Computed values

LaMn4Si4Y (#123), neutral Mn antisite on the Si site (5-fold site), 30-atom supercell, referenced to the pure elements by PBEsol (remark: doubtful) -> E_f 2.07 eV
α-FeSi2 by EV93 -> DOS within ~0.4 eV of EF 0.398 states/eV per atom
Cl4CsCu2Tl(100) slab (#23), slab thickness = 18.4 Å by PBEsol -> electron affinity 2.74 eV
Co2Ga2Y (#139) by r2SCAN -> cell parameter a 4.040 angstrom, length of lattice vector c 9.727 angstrom
BiIrS(100) slab (#29), slab thickness = 9.2 Å by MVS -> ionisation energy 4.75 eV
AlCuNi(010) slab (#63), slab thickness = 11.7 Å by HSE06 -> E_vac − EF 4.64 eV
CoNi3Pt4Si4 (#6), neutral interstitial H, 24-atom supercell, referenced to the pure elements by PET-MAD-S 1.6 (machine-learned potential) -> E_f 0.98 eV
NiSe4Y5 (#87) by HLE17 -> DOS within ~0.2 eV of EF 0.747 states/eV per atom
CrIr (P4/mmm), (101) surface, 4.3 Å film by PBEsol (remark: doubtful: the cells may be in different spin or electronic states, so their differences needn't come from the stated change) -> nearest-neighbor distance averaged over all atoms 2.404 angstrom, separation of the film's two opposite outermost atomic planes 2.027 angstrom, shortest nearest-neighbor distance 2.365 angstrom
1T-PdSe2, Ni substitutional on Pd, substitution level 1/9 by SCAN+rVV10 -> substitutional energy 0.09 eV
AsBr2Ca4P (#10), neutral vacancy on the Ca sublattice (next to 1 As, 3 Br and 2 P), periodic cell with 32 atoms by vdW-DF -> cell spin magnetic moment 2 Bohr magnetons, largest on-site spin moment 0.417 Bohr magnetons
BaBiPt (#187), Cs substitutional on Ba, substitution level 1/8 by PET-MAD-S 1.6 (machine-learned potential) -> substitutional energy 2.23 eV
GeHgK2Se4 (#121), S substitutional on Se, substitution level 1/16 by optB88-vdW (remark: doubtful: it includes the strain energy of another functional's geometry) -> substitutional energy -0.30 eV
La5Nb2O12 (#12) by r2SCAN -> cell parameter a 12.97 angstrom, unit-cell edge length b 6.093 angstrom, length of lattice vector c 7.841 angstrom, D_calc 6.021 g/cm3, nearest-neighbor distance averaged over all atoms 2.203 angstrom, cell angle beta (conventional cell) 107.4 degrees
NNbTa (#164), Zr substitutional on Nb, substitution level 1/8 by HSE06 -> substitutional energy -0.59 eV
CrIr4 (I4/m) by PBEsol -> B0 368 GPa
Ir4Sb4ScTa2Y (#6) by r2SCAN -> average volume per atom 20.9 Å^3/atom
stannite-type Cu2GeHgS4, P substitutional on Hg, substitution level 1/4 by LDA (remark: doubtful: it includes the strain energy of another functional's geometry) -> substitutional energy 1.98 eV
MoTaW2(110) slab (#225), slab thickness = 6.7 Å by r2SCAN+SOC -> E_vac − EF 4.77 eV
Se4Te2Zr3, neutral vacancy on the Se sublattice (site 1 of 2) in a sheet, 27-atom supercell, referenced to the pure elements by LDA (remark: doubtful: it includes the strain energy of another functional's geometry) -> E_f 2.82 eV
Pb2ZrTiO6 (Cm) by HSE06 -> calculated maximum bandgap in the neighbourhood of the Fermi energy 3.928 eV, calculated HOMO-LUMO gap 3.928 eV
GaInO4Zn (#160), Hf substitutional on Ga, substitution level 1/4 by r2SCAN -> cell parameter a 3.359 angstrom, length of lattice vector c 26.07 angstrom, ⟨dNN⟩ (dopant site, 5-fold coordination) 2.015 angstrom, per-atom volume change ΔV/V0 4.160 %
MgLaPd2Ge2 (P-3m1) by PBEsol -> average volume per atom 19.0 Å^3/atom
F8MgNi3 (#166), 2D sheet, 2 monolayers by vdW-DF -> total magnetic moment per atom 0.50 μ_B/atom
I4InLiO12, Ge substitutional on I (site 2 of 2) in a sheet, substitution level 1/8 by r2SCAN (remark: doubtful) -> ionisation energy 7.33 eV
KNaTeBr6 (P312), (11-20) surface, 7.3 Å film by LDA -> calculated band gap 2.03 eV
GeSi4C5 (C2), neutral C-on-Si antisite (3-fold site), 40-atom cell, from the pure elements by PET-OMAD-S (machine-learned potential) -> E_f 2.36 eV
InAu3Sn (Pmmn), (100) surface, 3.7 Å film by MS1 (remark: doubtful) -> DOS within ~0.2 eV of EF 0.295 states/eV per atom
CsRbPuO2Br4 (Cm) by PBEsol -> total magnetic moment per atom 0.22 μ_B/atom
AlTi3 (#59) by r2SCAN+rVV10 -> calculated band gap 0.00 eV; vs expt.: AlTi3 (P63/mmc): band gap = 0 eV (metallic, no gap)
AgMgPdZr(110) slab (#216), slab thickness = 9.3 Å by LDA (remark: doubtful: it includes the strain energy of another functional's geometry) -> surface energy σ 1.53 J/m2
GeS5Sc5(010) slab (#12), slab thickness = 7.8 Å by r2SCAN -> surface energy σ 0.65 J/m2